DFT results

When InPd₂Np₂ in P4/mbm is calculated with r²SCAN, the DOS at E_F with SOC is 0.61 per eV per atom.
We ran r²SCAN on Yb3Al5O12 in Ia-3d and found that its oxygen 2p occupation number per atom is 5.1 and its oxygen 2p band centre (filled states only, valence band top at zero) is -2.61 eV.
We ran r2SCAN+rVV10 on N2H7I in Pbcn and found that its nitrogen 2p occupation number per atom is 4.3, its nitrogen 2p band centre (filled states only, valence band top at zero) is -6.25 eV, its hydrogen 1s occupation number per atom is 0.5, its hydrogen 1s band centre (filled states only, valence band top at zero) is -7.04 eV, its iodine 5p occupation number per atom is 5.7 and its iodine 5p band centre (filled states only, valence band top at zero) is -0.35 eV.
We ran r²SCAN on Zn₆NbTi in P4/mmm and found that its titanium 3d occupation number per atom is 3.4, its occupied Ti 3d band centre relative to E_F is -1.22 eV, its niobium 4d occupation number per atom is 5.4, its occupied Nb 4d band centre relative to E_F is -1.65 eV, its zinc 3d occupation number per atom is 10 and its occupied Zn 3d band centre relative to E_F is -7.18 eV.
We ran r²SCAN on InAg₄Sc₂ in R-3m and found that its calculated energy band gap is 0.00 eV.
We ran r²SCAN on PdIrV₂ in P4/mmm and found that its magnitude of m_s(V) with SOC is 0.69 μB.
When HgCsAsO₄ in P2₁/m is calculated with r²SCAN, the energy separation between the two highest valence bands is 0.14 eV.
When C₉H₁₃ClN₂O₅ in P-1 is calculated with r2SCAN+rVV10, the mean Bader atomic volume of carbon is 9.2 Å³, the mean Bader atomic volume of hydrogen is 5.7 Å³, the mean Bader atomic volume of oxygen is 16.3 Å³, the mean Bader atomic volume of nitrogen is 12.9 Å³ and the mean Bader atomic volume of chlorine is 5.3 Å³.
When Ga2GePo in I-42d is calculated with HSE06, the calculated energy band gap is 0.21 eV.
We ran r²SCAN on CaMg4Rh2 in P42/mnm and found that its rhodium 4d occupation number per atom is 9.1 and its occupied Rh 4d band centre relative to E_F is -1.81 eV.
We ran r2SCAN+rVV10 on BiAg₃Se₃ in R3c and found that its average Bader charge of Ag is 0.31 e, its average Bader charge of Bi is 1.03 e and its average Bader charge of Se is -0.65 e.
We ran r²SCAN on CaFeOSe in Cmc21 and found that its compression modulus is 65 GPa.
When SrBiF7 in P21/m is calculated with r²SCAN, the conduction-band effective mass is 0.99 m_e.
We ran r2SCAN+rVV10 on Rb2GeBr2F4 in I4/mmm and found that its EFG tensor eigenvalue V_zz for Rb is -2.73 ×10²¹ V/m², its quadrupole asymmetry parameter for rubidium is 0.00, its magnitude of C_Q(Rb) is 8.81 MHz, its maximum rubidium nuclear quadrupole resonance (NQR) frequency is 4.41 MHz, its EFG tensor eigenvalue V_zz for Ge is 6.12 ×10²¹ V/m² and its quadrupole asymmetry parameter for germanium is 0.00.
We ran r²SCAN on α-tellurium dioxide and found that its EFG tensor eigenvalue V_zz for Te is -49.6 ×10²¹ V/m², its quadrupole asymmetry parameter for tellurium is 0.42, its EFG tensor eigenvalue V_zz for O is 12.9 ×10²¹ V/m², its quadrupole asymmetry parameter for oxygen is 0.44, its magnitude of C_Q(O) is 7.96 MHz and its maximum oxygen nuclear quadrupole resonance (NQR) frequency is 2.31 MHz.
When Cs2PuI6 in Fm-3m is calculated with r2SCAN+rVV10 shifted to the HSE06 gap, the long-wavelength index of refraction is 2.16, the electronic dielectric constant is 4.68, the refractive index n (λ = 589 nm) is 2.09, the direct absorption edge (α = 1 μm⁻¹) is 1.45 eV, the calculated blueshift of the absorption onset from the bandgap is 0.11 eV and the direct absorption edge (α = 10 μm⁻¹) is 1.75 eV.
When OsRb₃H₇ in Fmm2 is calculated with r²SCAN, the rubidium 4p occupation number per atom is 6.0, the rubidium 4p band centre (filled states only, valence band top at zero) is -11.53 eV, the osmium 5d occupation number per atom is 7.3, the osmium 5d band centre (filled states only, valence band top at zero) is -1.74 eV, the hydrogen 1s occupation number per atom is 1.3 and the hydrogen 1s band centre (filled states only, valence band top at zero) is -3.16 eV.
We ran r²SCAN on AlNi₁₅Si₄ in P4/mmm and found that its average Bader charge of Ni is -0.26 e, its average Bader charge of Al is 2.06 e and its average Bader charge of Si is 0.46 e.
When Y3RhGa3 in C2/m is calculated with r²SCAN, the maximum ρλ over the transport axes is 64.3 ×10⁻¹⁶ Ω m².
When BiZn₂Pd₉ in P4/mmm is calculated with r²SCAN, the PDOS(E_F) of palladium 4d orbitals per eV per atom of Pd is 0.87, the PDOS(E_F) of zinc 3d orbitals per eV per atom of Zn is 0.012, the PDOS(E_F) of bismuth 6s orbitals per eV per atom of Bi is 0.035 and the PDOS(E_F) of bismuth 6p orbitals per eV per atom of Bi is 0.23.
We ran r²SCAN on MgIrTlH6 in P312 and found that its conduction-band effective mass is 0.49 m_e.
When BaTlInAs2 in C2/m is calculated with r2SCAN+rVV10 shifted to the HSE06 gap, the calculated blueshift of the absorption onset from the bandgap is 0.67 eV, the direct absorption edge (α = 10 μm⁻¹) is 1.51 eV, the absorption coefficient at 589 nm from direct transitions is 26 per μm and the ideal solar cell efficiency for a 0.5 μm thick absorber with direct absorption only is 4.2 %.
We ran r2SCAN+rVV10 on C₄H₄CuN₂O₄Re in P2₁/c and found that its m_n* at 3° to the bc-plane normal is 1.6 m_e, its m_e* (3° from [001]) is 2.9 m_e and its effective electron mass in the b direction is 3.3 m_e.
We ran r²SCAN on Ta2W2O11 in C2 and found that its energy above the hull (EAH) is 111 meV atom⁻¹, its cohesive energy of the solid is 6.78 eV atom⁻¹, its density is 5.25 g/cm3 and its energy of formation including the spin-orbit interaction is -2.560 eV atom⁻¹.